Calculated properties

Within PBE, Sb$_6$Al$_2$N$_7$P [Cm, no. 8] is found to have a calculated density of 5.507 g/cm³, an avg. NN distance r$_{NN}$ of 2.065 Å, a lattice parameter a of 29.20 Å, a b of 3.240 Å, a cell parameter along the c axis of 5.831 Å and a conventional unit cell angle β of 92.55 degrees.
Within PBE, MgAgZnSn [F-43m, no. 216] is found to have a DOS within ~0.2 eV of E$_F$ of 0.462 states/eV per atom and a Fermi velocity averaged over the Fermi surface of 10.45 10⁵ m/s.
Within r²SCAN, LaBiAl$_2$O$_6$ [I-42m, no. 121] (at 1.5 GPa) is found to have a hole eff. mass (directional harmonic avg.) of 1.220 m0.
Within PBEsol, HfWFe$_2$ [P4/mmm, no. 123] is found to have a magnetic moment of 0.47 μB per atom.
Sr2TiBiO6 [P4/mmm] was studied in r²SCAN, where its cell volume per atom equals 13.9 Å^3/atom.
Within HSE06, ScGe$_2$SbSe$_5$ [P3m1, no. 156] (-3% uniaxial strain along [1-100]) is found to have a calculated smallest direct gap of 0.945 eV.
WMoN$_2$ [P-3m1, no. 164] (+5.4% shear strain between [0001] and [11-20]) was studied in PBEsol, where its DOS within ~0.2 eV of E$_F$ equals 0.442 states/eV per atom, its Fermi velocity averaged over the Fermi surface equals 7.219 10⁵ m/s, its strain energy E$_s$ equals 26.95 meV per atom and its shear stress τ equals 16.13 GPa.
PbMg$_3$S$_4$ [R3m, no. 160] (at 1 GPa) was studied in PBE, where its cell volume per atom equals 25.3 Å^3/atom.
Rb$_2$Pd$_3$Te$_4$ [Fddd, no. 70] was studied in rev-vdW-DF2, where its calculated smallest direct gap equals 0.441 eV.
Al2NP [P3m1] (-2% biaxial strain in the (11-20) plane) was studied in PBE, where its (11-20) out-of-plane strain equals 1.494 %.
WSeTe [P-6m2, no. 187] (P-6m2 order with 7% unlike pairs) was studied in r²SCAN (remark: doubtful: it includes the strain energy of another functional's geometry), where its formation enthalpy equals -0.30 eV/atom.
Within PBE+D3(BJ), GeSi$_3$C$_3$Sn [P3m1, no. 156] (-1.6% uniaxial strain along [11-20]) is found to have a DOS within ~0.2 eV of E$_F$ of 0.127 states/eV per atom, a strain energy E$_s$ of 2.196 meV per atom and a stress along the uniaxial loading direction (positive for tension) of -3.016 GPa.
Within PBE, Hf$_2$CoRu$_3$Si$_4$ [C222, no. 21] is found to have a DOS within ~0.2 eV of E$_F$ of 0.448 states/eV per atom.
Within r²SCAN, SnSeS [P3m1, no. 156] is found to have a hole eff. mass (directional harmonic avg.) of 0.934 m0.
lead tetrafluoride [I4/mmm, no. 139] was studied in PBE+D3(BJ), where its lattice parameter a equals 4.334 Å, its calculated density equals 6.101 g/cm³, its avg. NN distance r$_{NN}$ equals 2.056 Å and its d$_{max}$ from F to its first coordination shell equals 2.167 Å. In experiments on PbF4 (I4/mmm), a = 4.247, c = 8.03 Å (SnF4 type) and the density is 6.7 g/cm³.
Within PBEsol, beta-silicon nitride (-2.4% biaxial strain in the (10-10) plane) is found to have a total (electronic + ionic) dielectric constant of 8.3. In the lab, unstrained Si3N4 (β, P63/m) shows a static permittivity of 7.9 (ceramic, 298 K).
TaMoC$_2$ [R-3m, no. 166] (at 3 GPa) was studied in WC, where its DOS within ~0.2 eV of E$_F$ equals 0.442 states/eV per atom and its Fermi velocity averaged over the Fermi surface equals 5.724 10⁵ m/s.
In$_4$Ga$_4$SSe$_7$ [P3m1, no. 156] was studied in PBE+D3(BJ), where its cell volume per atom equals 26.6 Å^3/atom.
Ni$_2$HgSn [P-6m2, no. 187] was studied in PBE, where its cell volume per atom equals 18.1 Å^3/atom.
WReS$_2$Se$_2$ [P-6m2, no. 187] (at 4 GPa) was studied in LDA, where its magnetic moment equals 0.00 μB per atom.
Within PET-MAD-S 1.6 (machine-learned potential), BAl$_6$PAs$_6$ [Imm2, no. 44] is found to have a cell volume per atom of 21.2 Å^3/atom.
Cu2InScO4 [P-31m] (-1.5% uniaxial strain along [0001]) was studied in PBE, where its electron band mass equals 0.64 m0.
Within PET-OMAD-S (machine-learned potential), InAl$_5$N$_6$ [Cm, no. 8] (-0.5% uniaxial strain along [100]) is found to have a cell volume per atom of 11.2 Å^3/atom.
SnGe$_2$O$_6$ [C2, no. 5] (+1% biaxial strain in the (010) plane) was studied in PBE0@PBE, where its calculated smallest direct gap equals 5.171 eV.
HfCo$_2$Si [P4/mmm, no. 123] (+0.5% uniaxial strain along [110]) was studied in CHGNet 0.3.0 (machine-learned potential) (remark: doubtful: it relaxed to a cell whose proportions differ from the given one's by over 8%), where its cell volume per atom equals 13.2 Å^3/atom.
BeGa$_2$O$_4$ [P2$_1$/m, no. 11] (+3.6% biaxial strain in the (001) plane, other dimensions held) was studied in GFN1-xTB (tight binding), where its strain energy E$_s$ equals 23.00 meV per atom and its mean in-plane stress (negative in compression) equals 8.053 GPa.
Within SevenNet-l3i5 (machine-learned potential), Pb$_2$GaSbO$_6$ [P4/mmm, no. 123] (+0.75% uniaxial strain along [110]) is found to have a strain energy E$_s$ of 0.512 meV per atom and a stress along the uniaxial loading direction (positive for tension) of 1.689 GPa.
Within HSE06@PBE, an ultrathin sheet of Mg$_2$GeSe$_6$S is found to have a calculated smallest direct gap of 2.215 eV.
Within optB88-vdW, In$_2$GaAl$_3$P$_6$ [P-4m2, no. 115] (-3% biaxial strain in the (110) plane, other dimensions held) is found to have an electron band mass of 0.34 m0.
Within MACE-MPA-0+D3(BJ) (machine-learned potential), IGZO [R3m, no. 160] is found to have a formation enthalpy of -1.85 eV/atom.
rock-salt niobium(IV) carbide was studied in PBE, where its formation enthalpy equals -0.59 eV/atom. When it is measured, the formation enthalpy is -140.7 kJ/mol (298 K).
RuIr [R-3m] was studied in WC, where its DOS within ~0.2 eV of E$_F$ equals 0.913 states/eV per atom and its Fermi velocity averaged over the Fermi surface equals 6.486 10⁵ m/s.